Task: estimate the r2SCAN result for InPtSr2O6 (P21/c).
Answer: nearest neighbours (Pt–O) 1.99 Å, nearest neighbours (In–O) 2.14 Å and nearest neighbours (Sr–O) 2.49 Å

Task: estimate the r²SCAN+SOC result for In2GeS4 (C2/m) (remark: The undoped crystal's own electrons and holes change the coefficient by 10 μV/K or more up to 10¹⁹ per cm³ at 900 K, and the second set's often at heavier doping and lower temperature too. Those values hang on the gap, and on giving electrons and holes the same relaxation time. r2SCAN usually makes a gap too narrow. HSE06 gives these bands a gap of 1.15 eV).
Answer: undoped Seebeck coefficient (600 K) -106 μV/K and undoped Seebeck coefficient (900 K) -68 μV/K